First-principles data

- Ga4InP4Sb (R3m), +1% uniaxial strain along [0001]: r²SCAN elastic strain energy 1.008 meV per atom, uniaxial stress (+ tensile, − compressive) 1.430 GPa
- Ge2SSe, sheet, +2% uniaxial strain in its plane, at right angles to a shortest lattice vector: PBEsol EA 3.46 eV
- InP (indium monophosphide): GW (G0W0@LDA) theoretical smallest valence-to-conduction band gap at the same k-point 1.239 eV [measured: band gap 1.34 eV (zinc blende, 300 K)]
- Ru3RhN (Pm-3m): PET-OMat-S (machine-learned potential) (remark: without LO-TO splitting) highest phonon wavenumber at q = 0 (without LO–TO splitting) 357 cm⁻¹